First-principles data

formula; space group; case; functional; remark; result
cubic Rh; Fm3̄m; N–vacancy complex, vacancy creation plus N insertion beside 5 Rh, NH₃ dissociating to supply N and give off H₂; PBEsol on rescaled r2SCAN geometries; not checked against measurements; "solution energy without ZPE correction 3.94 eV; ZPE-corrected solution energy (ZPE from r2SCAN) 3.52 eV"
amorphous Si-O-C network in which 9% of the atoms are C and none are H (model stoichiometry Si₄₂C₁₀O₆₄); -; one Ar atom, site of lowest insertion energy in one supercell, nearest atom of the unperturbed glass 3.38 Å from its center, tightest contact Ar–O 3.39 Å; r2SCAN+rVV10; "not checked against measurements; the glass is a bond-switching model"; "insertion energy (from the gas phase, negative when bound) -0.27 eV; ZPE term in the dissolution energy 0.01 eV"
an extra Co atom in fluorosilicate glass (SiOF) with 7% F; -; charge -1, Fermi level at mid-gap, mean over cells' lowest sites; HSE06 on r2SCAN geometries; "not checked against measurements; the glass is a bond-switching model"; E_sol vs. isolated Co atom 1.59 eV
a-C:H with 36 at.% H (modeled as C₉₆H₅₄); -; one NO molecule, site of lowest insertion energy in one supercell, nearest atom of the unperturbed glass 2.64 Å from its center, tightest contact N–H 2.37 Å; rev-vdW-DF2 on r2SCAN+rVV10 geometries; "not checked against measurements; the glass is a bond-switching model; the search can miss sites where the gas takes an electron or reacts"; insertion energy (from the gas phase, negative when bound) -0.37 eV